With DFT-PBEsol, we obtain for rhombohedral Pd5Sn (R32) (lattice fixed to that of Au5Sn) a DOS near EF (about ±0.2 eV) of 0.826 states/eV per atom. Calculations on tetragonal BaSr2Cd (I4/mmm) (lattice fixed to that of BaSr2Zn) with r²SCAN+SOC yield a DOS near EF (about ±0.2 eV) of 0.906 states/eV per atom. Calculations on cubic IrCu7 (Fm-3m) with PBEsol+SOC yield a DOS near EF (about ±0.2 eV) of 0.456 states/eV per atom. With DFT-r2SCAN, we obtain for hexagonal Li7Sb (P-6m2) (lattice fixed to that of Mg7Sb) a DOS near EF (about ±0.2 eV) of 0.263 states/eV per atom. With HSE03, we obtain for NiAs-type SnCu (P63/mmc) (-1.2% biaxial strain in the (10-10) plane) (remark: doubtful: the k-mesh, or the interpolation on it, may be too coarse) a DOS near EF (about ±0.2 eV) of 0.272 states/eV per atom and a mean Fermi speed of 12.95 10⁵ m/s. With DFT-r2SCAN, we obtain for MgScHf2N (P4/mmm) a DOS near EF (about ±0.2 eV) of 0.456 states/eV per atom, a direction-averaged Drude plasma frequency of 4.051 eV, an unscreened plasma energy in the basal plane of 3.965 eV, a c-axis unscreened plasma energy of 4.218 eV, an orientationally averaged ρλ figure of merit of 14.88 10⁻¹⁶ Ω m² and a ρ0λ within the basal plane of 15.42 10⁻¹⁶ Ω m². With LDA+SOC, we obtain for orthorhombic VWP2 (Imm2) a DOS near EF (about ±0.2 eV) of 0.527 states/eV per atom and a mean Fermi speed of 3.729 10⁵ m/s. With N12-SX, we obtain for cubic YPt4Ag (F-43m) a DOS near EF (about ±0.2 eV) of 0.493 states/eV per atom. With DFT (LDA), we obtain for BaAlAu2Zn (I-4m2) (on the lattice of BaMgAu2Zn) a DOS near EF (about ±0.2 eV) of 0.520 states/eV per atom. With optB88-vdW, we obtain for cubic RuAgZnSn (F-43m) (lattice fixed to that of RuRhZnSn) a DOS near EF (about ±0.2 eV) of 0.546 states/eV per atom and a mean Fermi speed of 6.035 10⁵ m/s. Calculations on rhombohedral ordered Ga0.5In0.5As (R-3m) with DFT (LDA) yield a DOS near EF (about ±0.2 eV) of 0.525 states/eV per atom and a mean Fermi speed of 8.250 10⁵ m/s. With HSE12, we obtain for tetragonal Ti2Au2CuZnAl2 (P-4m2) (lattice fixed to that of Sc2Au2CuZnAl2) a DOS near EF (about ±0.2 eV) of 0.354 states/eV per atom. Calculations on Ga4NP2Sb (P3m1) (+1% uniaxial strain along [1-100]) with DFT-r2SCAN yield a DOS near EF (about ±0.2 eV) of 0.090 states/eV per atom, an energy difference ΔE with respect to the unstrained lattice of 0.349 meV per atom and a stress along the uniaxial loading direction (positive for tension) of 0.670 GPa. Calculations on L21 FeCo2Ge (-0.8% [111] uniaxial strain) with AM05+SOC yield a DOS near EF (about ±0.2 eV) of 1.116 states/eV per atom, a largest local magnetic moment (spin contribution) of 2.781 μ_B and a magnitude of the largest atomic orbital magnetic moment of 0.072 μ_B. Calculations on orthorhombic palladium monosilicide (-2.4% [001] uniaxial strain) with DFT (LDA) yield a DOS near EF (about ±0.2 eV) of 0.274 states/eV per atom. With AM05, we obtain for Ti2NbPt (Fm-3m) a DOS near EF (about ±0.2 eV) of 0.991 states/eV per atom and a mean Fermi speed of 2.850 10⁵ m/s. Calculations on tetragonal TiNiPd2 (P4/mmm) (at 9 GPa) with optB86b-vdW yield a DOS near EF (about ±0.2 eV) of 0.496 states/eV per atom and a mean Fermi speed of 2.139 10⁵ m/s. With DFT-HSE06, we obtain for rhombohedral LiY4Zn2Al (R-3m) a DOS near EF (about ±0.2 eV) of 0.730 states/eV per atom. Calculations on cubic Laves phase TaCr2 (+2% [111] uniaxial strain) with rev-vdW-DF2 yield a DOS near EF (about ±0.2 eV) of 1.032 states/eV per atom. Calculations on Ti4AsN2S (P-6m2) with DFT (LDA) yield a DOS near EF (about ±0.2 eV) of 0.323 states/eV per atom. Calculations on MAX-phase Hf2SnN with DFT-HSE06 yield a DOS near EF (about ±0.2 eV) of 0.321 states/eV per atom. Calculations on orthorhombic CoPdSi2 (Pmc2_1) with DFT-PBEsol yield a DOS near EF (about ±0.2 eV) of 0.277 states/eV per atom, a Hill-averaged shear modulus GH of 80.33 GPa, an aggregate Young's modulus Y (VRH) of 211.1 GPa, a Voigt-Reuss-Hill Poisson ratio ν_VRH of 0.314, a polycrystalline longitudinal sound velocity of 6.435 km/s and a transverse wave speed cT in a polycrystalline solid of 3.353 km/s. With r²SCAN+rVV10, we obtain for MgNi2Al (P4/mmm) (+2.25% uniaxial strain along [110], other dimensions held) a DOS near EF (about ±0.2 eV) of 0.543 states/eV per atom, a mean Fermi speed of 4.872 10⁵ m/s, an energy difference ΔE with respect to the unstrained lattice of 4.505 meV per atom and a stress along the uniaxial loading direction (positive for tension) of 5.090 GPa. Calculations on MoSn2Se6 (C2/m) with r²SCAN+rVV10+SOC yield a DOS near EF (about ±0.2 eV) of 0.305 states/eV per atom, a largest local magnetic moment (spin contribution) of 1.689 μ_B and a magnitude of the largest atomic orbital magnetic moment of 0.047 μ_B.